Computed values

When the (100) tetragonal AuTlS2 surface in P4/mbm (14.8 Å thick) is calculated with vdW-DF3-opt2, the workfunction is 5.25 eV.
We ran HISS on tetragonal Nb2Rh in I4/mcm and found that its electronic density of states near the Fermi level (within about 0.2 eV) is 0.635 states/eV per atom.
We ran AM05 on the (11-20) rhombohedral ruthenium surface in R-3m (6.7 Å thick) and found that its workfunction is 4.20 eV. When Ru (hcp, P63/mmc) is measured, the work function is 4.71 eV (298 K).
We ran HISS on the (110) tetragonal Ag4Zn5Al surface in P4/mmm (7.9 Å thick) and found that its computed bandgap is 0.00 eV.
We ran r²SCAN on Zn substituting for Cu (site 1 of 3) in Ag5Cu3 in P4mm (1 in 12) and found that its electronic density of states near the Fermi level (within about 0.4 eV) is 0.279 states/eV per atom.
We ran HISS on the (100) orthorhombic cobalt tellurite surface in Pnma (12.0 Å thick) (remark: not the ground state) and found that its maximum atom-resolved spin moment is 2.733 μB.
When rhombohedral Co6Pd in R-3m is calculated with PET-OMat-S (machine-learned potential), the cell volume per atom is 11.6 Å^3/atom.
When Rh-site Ag in tetragonal Nb2RhCo2 in P4/mbm (on 1 of 6 sublattice sites) is calculated with GGA-PBEsol, the substitution energy is 0.97 eV.
We ran GGA-PBEsol on the (010) surface of FrRbO4 in C2/m (4.3 Å film) and found that its workfunction is 3.52 eV.
We ran AM05 on Sn-site Al in tetragonal Ag2MnSnS4 in I-42m (on 1 of 4 sublattice sites) and found that its electronic density of states near the Fermi level (within about 0.4 eV) is 0.224 states/eV per atom, its spin polarization near the Fermi level is 74.70 %, its cell spin magnetic moment is 18.93 μB and its maximum atom-resolved spin moment is 4.101 μB.
When rhombohedral Mo3Co3Al2 in R32 is calculated with GGA-PBEsol, the computed bandgap is 0.00 eV.
When the (100) orthorhombic Zr2AuC surface in Cmcm (4.9 Å thick) is calculated with AM05 (remark: doubtful: it includes the strain energy of another functional's geometry), the surface formation energy is 2.49 J/m².
We ran rVV10 on S-site I (next to 2 Pd and 1 S) in monoclinic PtPdS4 in P21/c (3.12% I substitution) and found that its cell spin magnetic moment is 1 μB and its maximum atom-resolved spin moment is 0.376 μB.
When In-site Pb in orthorhombic InAl2As3 in Pmn21 (on 1 of 4 sublattice sites) is calculated with SCAN (remark: doubtful: it includes the strain energy of another functional's geometry), the substitution energy is 1.44 eV.
We ran HSE on orthorhombic germanium disulfide in Fdd2 and found that its computed widest DOS gap near the Fermi level E_F is 3.538 eV and its computed HOMO-LUMO gap is 3.538 eV. Measurements on GeS2 (amorphous) find an optical gap of 3.2 eV (298 K, approximate).
When the (100) surface of beta-MoGe2 in I4/mmm (9.9 Å film) is calculated with SevenNet-l3i5 (machine-learned potential), the surface formation energy is 1.41 J/m².